Computed values

* dimolybdenum nitride (Mo<sub>2</sub>N) (space group Pmm2): r2SCAN meta-GGA stiffness coefficient c<sub>11</sub> 495 GPa, stiffness coefficient c<sub>12</sub> 179 GPa, stiffness coefficient c<sub>13</sub> 240 GPa, stiffness coefficient c<sub>22</sub> 667 GPa, stiffness coefficient c<sub>23</sub> 182 GPa, stiffness coefficient c<sub>33</sub> 531 GPa
* SrCuSn4 (space group P21/m): r2SCAN meta-GGA stiffness coefficient c<sub>44</sub> 10.5 GPa, stiffness coefficient c<sub>55</sub> 23.4 GPa, stiffness coefficient c<sub>66</sub> 24.9 GPa, stiffness coefficient c<sub>15</sub> -0.4 GPa, stiffness coefficient c<sub>25</sub> -0.3 GPa, stiffness coefficient c<sub>35</sub> -0.1 GPa
* BaSn<sub>3</sub>S<sub>4</sub> (space group Pm): r²SCAN+rVV10 stiffness coefficient c<sub>44</sub> 25.1 GPa, stiffness coefficient c<sub>55</sub> 20.2 GPa, stiffness coefficient c<sub>66</sub> 39.0 GPa, stiffness coefficient c<sub>15</sub> 3.5 GPa, stiffness coefficient c<sub>25</sub> -4.2 GPa, stiffness coefficient c<sub>35</sub> 2.9 GPa
* Ba<sub>3</sub>PdPt (space group C2/m): r2SCAN meta-GGA stiffness coefficient c<sub>46</sub> 0.7 GPa
* CaScIn (space group P6<sub>3</sub>/mmc): r2SCAN meta-GGA stiffness coefficient c<sub>11</sub> 109 GPa, stiffness coefficient c<sub>12</sub> 32.5 GPa, stiffness coefficient c<sub>13</sub> 22.6 GPa, stiffness coefficient c<sub>33</sub> 69.2 GPa, stiffness coefficient c<sub>44</sub> 39.0 GPa
* Pb<sub>2</sub>TmSbO<sub>6</sub> (space group C2/m): r2SCAN meta-GGA stiffness coefficient c<sub>44</sub> 46.8 GPa, stiffness coefficient c<sub>55</sub> 77.3 GPa, stiffness coefficient c<sub>66</sub> 53.4 GPa, stiffness coefficient c<sub>15</sub> 11.5 GPa, stiffness coefficient c<sub>25</sub> -21.2 GPa, stiffness coefficient c<sub>35</sub> 0.5 GPa
* LaAgAl<sub>3</sub> (space group Cmcm): r2SCAN meta-GGA stiffness coefficient c<sub>44</sub> 54.9 GPa, stiffness coefficient c<sub>55</sub> 52.3 GPa, stiffness coefficient c<sub>66</sub> 54.7 GPa
* Sr<sub>3</sub>V<sub>2</sub>O<sub>3</sub>S<sub>4</sub> (space group P6<sub>3</sub>): r2SCAN meta-GGA stiffness coefficient c<sub>11</sub> 76.4 GPa, stiffness coefficient c<sub>12</sub> 46.5 GPa, stiffness coefficient c<sub>13</sub> 35.4 GPa, stiffness coefficient c<sub>33</sub> 99.5 GPa, stiffness coefficient c<sub>44</sub> 21.8 GPa
* La<sub>4</sub>RhPtAu<sub>2</sub> (space group P2/m): r2SCAN meta-GGA stiffness coefficient c<sub>46</sub> 10.8 GPa
* Ba<sub>3</sub>Sn<sub>2</sub>S<sub>7</sub> (space group P2<sub>1</sub>/c): r²SCAN+rVV10 stiffness coefficient c<sub>46</sub> -1.0 GPa
* BaCrF<sub>4</sub> (space group C2/m): r²SCAN+U stiffness coefficient c<sub>44</sub> 25.0 GPa, stiffness coefficient c<sub>55</sub> 29.2 GPa, stiffness coefficient c<sub>66</sub> 16.6 GPa, stiffness coefficient c<sub>15</sub> 18.4 GPa, stiffness coefficient c<sub>25</sub> -4.1 GPa, stiffness coefficient c<sub>35</sub> 21.5 GPa
* Au<sub>4</sub>Al<sub>3</sub> (space group I4/mmm): r2SCAN meta-GGA stiffness coefficient c<sub>11</sub> 141 GPa, stiffness coefficient c<sub>12</sub> 117 GPa, stiffness coefficient c<sub>13</sub> 104 GPa, stiffness coefficient c<sub>33</sub> 259 GPa, stiffness coefficient c<sub>44</sub> 42.5 GPa, stiffness coefficient c<sub>66</sub> 51.7 GPa
* Pd<sub>6</sub>ScO<sub>8</sub> (space group Fm-3m): r2SCAN meta-GGA stiffness coefficient c<sub>11</sub> 203 GPa, stiffness coefficient c<sub>12</sub> 143 GPa, stiffness coefficient c<sub>44</sub> 34.4 GPa
* Ti2VO5(OH) (space group P21/c): r²SCAN+U stiffness coefficient c<sub>46</sub> 5.9 GPa
* Tl<sub>3</sub>InO<sub>3</sub> (space group P2<sub>1</sub>/m): r²SCAN+rVV10 stiffness coefficient c<sub>44</sub> 7.6 GPa, stiffness coefficient c<sub>55</sub> 12.8 GPa, stiffness coefficient c<sub>66</sub> 20.8 GPa, stiffness coefficient c<sub>15</sub> 3.9 GPa, stiffness coefficient c<sub>25</sub> 1.4 GPa, stiffness coefficient c<sub>35</sub> -0.8 GPa
* NaSc(SO4)2 (space group C2/m): r2SCAN meta-GGA stiffness coefficient c<sub>11</sub> 74.0 GPa, stiffness coefficient c<sub>12</sub> 31.0 GPa, stiffness coefficient c<sub>13</sub> 10.9 GPa, stiffness coefficient c<sub>22</sub> 148 GPa, stiffness coefficient c<sub>23</sub> 24.6 GPa, stiffness coefficient c<sub>33</sub> 41.0 GPa
* Tutton salt K<sub>2</sub>Zn(SeO<sub>4</sub>)<sub>2</sub>·6H<sub>2</sub>O: r2SCAN meta-GGA stiffness coefficient c<sub>11</sub> 37.8 GPa, stiffness coefficient c<sub>12</sub> 19.8 GPa, stiffness coefficient c<sub>13</sub> 21.4 GPa, stiffness coefficient c<sub>22</sub> 42.2 GPa, stiffness coefficient c<sub>23</sub> 16.5 GPa, stiffness coefficient c<sub>33</sub> 47.8 GPa
* Ca<sub>3</sub>Mg<sub>2</sub>In<sub>4</sub> (space group C2/m): r2SCAN meta-GGA stiffness coefficient c<sub>46</sub> -2.0 GPa
* C<sub>6</sub>H<sub>15</sub>Cl<sub>3</sub>N<sub>3</sub>Sc (space group P2<sub>1</sub>/m): r²SCAN+rVV10 stiffness coefficient c<sub>11</sub> 18.5 GPa, stiffness coefficient c<sub>12</sub> 1.9 GPa, stiffness coefficient c<sub>13</sub> 7.3 GPa, stiffness coefficient c<sub>22</sub> 25.2 GPa, stiffness coefficient c<sub>23</sub> 7.6 GPa, stiffness coefficient c<sub>33</sub> 16.6 GPa
* PrRh₂Ge₂ (praseodymium rhodium germanide) (space group I4/mmm): r2SCAN meta-GGA stiffness coefficient c<sub>11</sub> 217 GPa, stiffness coefficient c<sub>12</sub> 103 GPa, stiffness coefficient c<sub>13</sub> 92.6 GPa, stiffness coefficient c<sub>33</sub> 178 GPa, stiffness coefficient c<sub>44</sub> 80.8 GPa, stiffness coefficient c<sub>66</sub> 98.9 GPa
* ternary skutterudite Rh<sub>2</sub>Ge<sub>3</sub>S<sub>3</sub> (space group R-3): r2SCAN meta-GGA stiffness coefficient c<sub>11</sub> 221 GPa, stiffness coefficient c<sub>12</sub> 69.3 GPa, stiffness coefficient c<sub>13</sub> 74.2 GPa, stiffness coefficient c<sub>33</sub> 223 GPa, stiffness coefficient c<sub>44</sub> 79.0 GPa, stiffness coefficient c<sub>14</sub> 4.8 GPa
* AgAu2 (space group Cmcm): r2SCAN meta-GGA stiffness coefficient c<sub>44</sub> 37.1 GPa, stiffness coefficient c<sub>55</sub> 35.4 GPa, stiffness coefficient c<sub>66</sub> 37.5 GPa
* Sr2MnZrS5 (space group Cmc21): r2SCAN meta-GGA stiffness coefficient c<sub>44</sub> 26.8 GPa, stiffness coefficient c<sub>55</sub> 29.1 GPa, stiffness coefficient c<sub>66</sub> 31.2 GPa
* Cu<sub>2</sub>HgGeSe<sub>3</sub>S (space group Cm): r2SCAN meta-GGA stiffness coefficient c<sub>46</sub> -0.4 GPa
* SrAg<sub>11</sub>Zn (space group C2/m): r2SCAN meta-GGA stiffness coefficient c<sub>44</sub> 42.4 GPa, stiffness coefficient c<sub>55</sub> 20.0 GPa, stiffness coefficient c<sub>66</sub> 19.5 GPa, stiffness coefficient c<sub>15</sub> -1.5 GPa, stiffness coefficient c<sub>25</sub> -3.9 GPa, stiffness coefficient c<sub>35</sub> -2.2 GPa
* Y<sub>4</sub>Bi<sub>2</sub>AsSe (space group P2/m): r²SCAN+rVV10 stiffness coefficient c<sub>46</sub> 19.0 GPa
* Ca4ZrTi3Ge4O20 (space group P-1): r2SCAN meta-GGA stiffness coefficient c<sub>44</sub> 78.0 GPa, stiffness coefficient c<sub>55</sub> 65.2 GPa, stiffness coefficient c<sub>66</sub> 79.3 GPa, stiffness coefficient c<sub>14</sub> -8.4 GPa, stiffness coefficient c<sub>15</sub> 38.8 GPa, stiffness coefficient c<sub>16</sub> 15.8 GPa
* Sr<sub>3</sub>Ta<sub>2</sub>O<sub>8</sub> (space group C2/c): r2SCAN meta-GGA stiffness coefficient c<sub>44</sub> 38.1 GPa, stiffness coefficient c<sub>55</sub> 50.3 GPa, stiffness coefficient c<sub>66</sub> 42.8 GPa, stiffness coefficient c<sub>15</sub> -21.7 GPa, stiffness coefficient c<sub>25</sub> 7.5 GPa, stiffness coefficient c<sub>35</sub> -11.6 GPa
* Ta2MnRu3 (space group P4/mmm): r2SCAN meta-GGA stiffness coefficient c<sub>11</sub> 361 GPa, stiffness coefficient c<sub>12</sub> 195 GPa, stiffness coefficient c<sub>13</sub> 121 GPa, stiffness coefficient c<sub>33</sub> 340 GPa, stiffness coefficient c<sub>44</sub> 101 GPa, stiffness coefficient c<sub>66</sub> 123 GPa
* diholmium tritelluride (Ho<sub>2</sub>Te<sub>3</sub>) (space group Fddd): r²SCAN+rVV10 stiffness coefficient c<sub>11</sub> 60.5 GPa, stiffness coefficient c<sub>12</sub> 16.5 GPa, stiffness coefficient c<sub>13</sub> 26.4 GPa, stiffness coefficient c<sub>22</sub> 88.7 GPa, stiffness coefficient c<sub>23</sub> 13.4 GPa, stiffness coefficient c<sub>33</sub> 75.3 GPa
* C<sub>6</sub>H<sub>8</sub>CdN<sub>10</sub>O<sub>4</sub> (space group C2/c): r²SCAN+rVV10 stiffness coefficient c<sub>44</sub> 7.2 GPa, stiffness coefficient c<sub>55</sub> 12.6 GPa, stiffness coefficient c<sub>66</sub> 6.3 GPa, stiffness coefficient c<sub>15</sub> 12.4 GPa, stiffness coefficient c<sub>25</sub> -0.4 GPa, stiffness coefficient c<sub>35</sub> -0.2 GPa
* Sc<sub>2</sub>Ga<sub>2</sub>Al<sub>3</sub> (space group C2/m): r2SCAN meta-GGA stiffness coefficient c<sub>11</sub> 184 GPa, stiffness coefficient c<sub>12</sub> 43.1 GPa, stiffness coefficient c<sub>13</sub> 45.8 GPa, stiffness coefficient c<sub>22</sub> 170 GPa, stiffness coefficient c<sub>23</sub> 68.9 GPa, stiffness coefficient c<sub>33</sub> 148 GPa